Computed values

fluorite-type ruthenium dioxide, at 3 GPa by PET-OMAD-S (machine-learned potential) → enthalpy relative to the rutile structure 177.6 meV/atom
TaO2 (space group I41/amd), at 6 GPa by PET-OMAD-S (machine-learned potential) → enthalpy relative to the rutile structure 11.35 meV/atom